DFT results

When a lone Re adatom on the bare (001) facet of tetragonal W2N (isotypic with β-Mo2N) (not restricted to non-reactive adsorption) is calculated with RPBE (remark: the same calculation in r2SCAN+rVV10 missed its lab check; it reacts with the surface, and a lower structure may well be missing; the surface is metastable, as it has a lower form), the adatom adsorption energy vs. free atom, sign chosen so that positive means bound is 6.43 eV.
When a single Mo adatom on bare hexagonal La2O3(0001) (no reaction with the surface) is calculated with HSE06+D3(BJ)//r2SCAN+rVV10 (remark: the same calculation in r2SCAN+rVV10 missed its lab check), the adatom adsorption energy vs. free atom, sign chosen so that positive means bound is 1.09 eV.